First-principles data

According to HSE06 on r²SCAN geometries, an In atom (bonded to 6 O; 3.90 Å from the defect) at an O vacancy holding two H (charge +2; as one H on metal and a hydroxyl; the missing O was bonded to 4 In; nearest metals In at 2.0 Å, In at 2.3 Å, In at 2.4 Å, In at 3.0 Å and In at 3.7 Å) in am-In₂O₃ (remark: such values missed their lab check, which had only other elements; a learned potential made the glass) has a quadrupole coupling C_Q of ¹¹⁵In of 175 MHz.
At the r²SCAN with semicore states level, an In atom (bonded to 5 O at 2.06 to 2.27 Å) in low-density a-InGaZnO₄ model with ρ = 5.24 g·cm⁻³ (sample 8, generated by quenching, no defect introduced) (remark: such values missed their lab check, which had only other elements; a learned potential made the glass) shows a quadrupole coupling C_Q of ¹¹⁵In of -198 MHz.
At the DFT (r2SCAN) level, an In atom (bonded to 6 O; 2.71 Å from the defect) at an O vacancy (charge 0; the missing O was bonded to 4 In; nearest metals In at 1.7 Å, In at 1.9 Å, In at 2.4 Å, In at 2.7 Å and In at 3.5 Å) in amorphous In-Ga-Zn oxide (In:Ga:Zn = 4:1:1) (remark: such values missed their lab check, which had only other elements; a learned potential made the glass) shows a quadrupole coupling C_Q of ¹¹⁵In of 234 MHz and a field-gradient asymmetry η of 0.73.
At the HSE06 on r²SCAN geometries level, an In atom (bonded to 6 O; 2.77 Å from the defect) at interstitial H (charge -1; as a hydroxyl; nearest metals In at 2.3 Å, In at 2.4 Å, In at 2.4 Å, In at 2.8 Å and In at 2.9 Å) in amorphous InGaZnO_x (In/Ga/Zn molar ratio 3/1/2) (remark: such values missed their lab check, which had only other elements; a learned potential made the glass; it may ionize in a larger cell; metals trap two of the electrons, and in HSE06 such forms are almost never as stable as charge +1) shows a quadrupole coupling C_Q of ¹¹⁵In of -174 MHz.
At the DFT (r2SCAN) level, an In atom (bonded to 6 O; 2.84 Å from the defect) at interstitial H (charge -1; as a hydroxyl; nearest metals In at 2.6 Å, Ga at 2.7 Å, In at 2.7 Å, In at 2.7 Å and In at 2.8 Å) in amorphous InGaZnO_x (In/Ga/Zn molar ratio 10/1/1) (remark: such values missed their lab check, which had only other elements; a learned potential made the glass; it may ionize in a larger cell; metals trap two of the electrons, and in HSE06 such forms are almost never as stable as charge +1) shows a quadrupole coupling C_Q of ¹¹⁵In of 228 MHz and a field-gradient asymmetry η of 0.74.
At the DFT (r2SCAN) level, an In atom (bonded to 5 O and 1 H; to 6 O without the defect; 2.10 Å from the defect) at an O vacancy holding two H (charge 0; as two H on metals; the missing O was bonded to 2 In and 1 Zn; nearest metals Zn at 1.9 Å, In at 2.0 Å, In at 2.1 Å, In at 3.1 Å and In at 3.4 Å) in non-crystalline In-Zn oxide of metal composition In:Zn = 1:1 (remark: such values missed their lab check, which had only other elements; a learned potential made the glass; includes a lasting rearrangement of the glass; the sign means little, as η is near 1) shows a quadrupole coupling C_Q of ¹¹⁵In of -314 MHz and a field-gradient asymmetry η of 0.93.
At the HSE06 on r²SCAN geometries level, an In atom (bonded to 5 O and 1 H; to 6 O without the defect; 1.95 Å from the defect) at an O vacancy holding two H (charge 0; as two H on metals; the missing O was bonded to 2 In and 2 Ga; nearest metals Ga at 2.1 Å, In at 2.1 Å, Ga at 2.2 Å, In at 2.5 Å and Ga at 3.3 Å) in non-crystalline In-Ga oxide of metal composition In:Ga = 3:1 (remark: such values missed their lab check, which had only other elements; a learned potential made the glass) shows a quadrupole coupling C_Q of ¹¹⁵In of -216 MHz.
According to HSE06 on r²SCAN geometries, an In atom (with a share of the trapped electrons; neighbours O at 2.16, 2.20, 2.24, 2.25 and 2.30 Å; nearest metal Ga at 2.95 Å; 3.12 Å from the defect) at an O vacancy holding one H (charge -1; as H on metal; the missing O was bonded to 1 In and 2 Ga; nearest metals Ga at 1.9 Å, Ga at 2.0 Å, In at 2.2 Å, In at 3.1 Å and Ga at 3.2 Å) in non-crystalline In-Ga oxide of metal composition In:Ga = 1:1 (remark: such values missed their lab check, which had only other elements; a learned potential made the glass; it may ionize in a larger cell; metals trap two of the electrons, and in HSE06 such forms are almost never as stable as charge +1) has a quadrupole coupling C_Q of ¹¹⁵In of -172 MHz and a field-gradient asymmetry η of 0.43.
According to HSE06 on r²SCAN geometries, an In atom (bonded to 5 O; 3.47 Å from the defect) at interstitial H (charge -1; as a hydroxyl; nearest metals In at 2.2 Å, Zn at 2.4 Å, Zn at 2.5 Å, In at 2.5 Å and In at 2.9 Å) in amorphous InGaZnO_x (In/Ga/Zn molar ratio 5/1/6) (remark: such values missed their lab check, which had only other elements; a learned potential made the glass; metals trap two of the electrons, and in HSE06 such forms are almost never as stable as charge +1; includes a lasting rearrangement of the glass) has a quadrupole coupling C_Q of ¹¹⁵In of 105 MHz.
At the DFT (r2SCAN) level, an In atom (bonded to 6 O at 2.05 to 2.51 Å) in amorphous In-Ga-Zn oxide (In:Ga:Zn = 4:2:3) (defect-free, quenched sample 2) (remark: such values missed their lab check, which had only other elements; a learned potential made the glass) shows a quadrupole coupling C_Q of ¹¹⁵In of 324 MHz and a field-gradient asymmetry η of 0.62.
At the HSE06 on r²SCAN geometries level, an In atom (bonded to 6 O; 3.83 Å from the defect) at an O vacancy (charge +2; the missing O was bonded to 2 In and 1 Zn; nearest metals In at 2.5 Å, In at 2.5 Å, Zn at 2.6 Å, Ga at 2.7 Å and Ga at 3.4 Å) in amorphous InGaZnO_x (In/Ga/Zn molar ratio 2/1/1) (remark: such values missed their lab check, which had only other elements; a learned potential made the glass) shows a quadrupole coupling C_Q of ¹¹⁵In of 134 MHz.
According to HSE06 on r²SCAN geometries, an In atom (bonded to 5 O; to 6 O without the defect; 2.37 Å from the defect) at an O vacancy (charge +2; the missing O was bonded to 4 In; nearest metals In at 2.3 Å, In at 2.4 Å, In at 2.5 Å, In at 2.6 Å and In at 3.6 Å) in amorphous InGaZnO_x (In/Ga/Zn molar ratio 3/1/1) (remark: such values missed their lab check, which had only other elements; a learned potential made the glass) has a quadrupole coupling C_Q of ¹¹⁵In of -356 MHz.
According to HSE06 on r²SCAN geometries, an In atom (bonded to 5 O; 3.95 Å from the defect) at an O vacancy (charge +2; the missing O was bonded to 2 In and 1 Zn; nearest metals In at 2.3 Å, In at 2.4 Å, Zn at 2.8 Å, In at 2.8 Å and In at 3.1 Å) in amorphous InGaZnO_x (In/Ga/Zn molar ratio 2/1/2) (remark: such values missed their lab check, which had only other elements; a learned potential made the glass) has a quadrupole coupling C_Q of ¹¹⁵In of -195 MHz.
At the HSE06 on r²SCAN geometries level, an In atom (with a share of the trapped electrons; neighbours O at 2.09, 2.18, 2.24, 2.33 and 2.39 Å; nearest metal Ga at 2.59 Å; 1.96 Å from the defect) at an O vacancy (charge 0; the missing O was bonded to 1 In, 1 Ga and 1 Zn; nearest metals Ga at 1.6 Å, Zn at 1.8 Å, In at 2.0 Å, Zn at 3.4 Å and Ga at 3.5 Å) in amorphous InGaZnO_x (In/Ga/Zn molar ratio 1/2/1) (remark: such values missed their lab check, which had only other elements; a learned potential made the glass) shows a quadrupole coupling C_Q of ¹¹⁵In of -279 MHz and a field-gradient asymmetry η of 0.76.
According to r²SCAN with semicore states, an In atom (bonded to 6 O at 2.12 to 2.48 Å) in amorphous InGaZnO_x (In/Ga/Zn molar ratio 1/1/2) (sample 2, generated by quenching, no defect introduced) (remark: such values missed their lab check, which had only other elements; a learned potential made the glass) has a quadrupole coupling C_Q of ¹¹⁵In of -119 MHz.
According to HSE06 on r²SCAN geometries, an In atom (neighbours O at 2.10, 2.12, 2.22, 2.25 and 2.64 Å; H at 1.79 Å; nearest metal Ga at 3.25 Å; 1.79 Å from the defect) at interstitial H (charge -1; as H on metal; nearest metals In at 1.8 Å, Ga at 1.8 Å, Zn at 2.8 Å, Ga at 3.0 Å and In at 3.1 Å) in amorphous In-Ga-Zn oxide (In:Ga:Zn = 2:3:1) (remark: such values missed their lab check, which had only other elements; a learned potential made the glass; usually not the lowest form at this charge) has a quadrupole coupling C_Q of ¹¹⁵In of -309 MHz and a field-gradient asymmetry η of 0.17.
According to DFT (r2SCAN), an In atom (bonded to 6 O; to 5 O without the defect; 2.10 Å from the defect) at an O vacancy (charge +2; the missing O was bonded to 3 In and 1 Zn; nearest metals Zn at 1.9 Å, In at 2.1 Å, In at 2.4 Å, In at 2.9 Å and In at 3.3 Å) in non-crystalline In-Zn oxide of metal composition In:Zn = 2:1 (remark: such values missed their lab check, which had only other elements; a learned potential made the glass; includes a lasting rearrangement of the glass) has a quadrupole coupling C_Q of ¹¹⁵In of -58 MHz and a field-gradient asymmetry η of 0.51.
According to LAK on r²SCAN geometries, an In atom (bonded to 6 O; 3.95 Å from the defect) at an O vacancy holding two H (charge +2; as one H on metal and a hydroxyl; the missing O was bonded to 1 In and 3 Zn; nearest metals Zn at 2.0 Å, Zn at 2.3 Å, Zn at 2.4 Å, In at 2.4 Å and Zn at 3.2 Å) in non-crystalline In-Zn oxide of metal composition In:Zn = 1:3 (remark: such values missed their lab check, which had only other elements; a learned potential made the glass) has a quadrupole coupling C_Q of ¹¹⁵In of -125 MHz.
According to DFT (r2SCAN), an In atom (bonded to 5 O at 2.00 to 2.24 Å) in amorphous In-Zn oxide (In:Zn = 5:1) (defect-free, quenched sample 2) (remark: such values missed their lab check, which had only other elements; a learned potential made the glass) has a quadrupole coupling C_Q of ¹¹⁵In of -216 MHz and a field-gradient asymmetry η of 0.49.
According to DFT (r2SCAN), an In atom (bonded to 6 O; 3.89 Å from the defect) at an O vacancy (charge +2; the missing O was bonded to 1 In, 1 Ga and 2 Zn; nearest metals Zn at 2.0 Å, Zn at 2.3 Å, In at 2.6 Å, Ga at 2.9 Å and Ga at 3.2 Å) in amorphous InGaZnO_x (In/Ga/Zn molar ratio 5/1/3) (remark: such values missed their lab check, which had only other elements; a learned potential made the glass; includes a lasting rearrangement of the glass) has a quadrupole coupling C_Q of ¹¹⁵In of -144 MHz and a field-gradient asymmetry η of 0.86.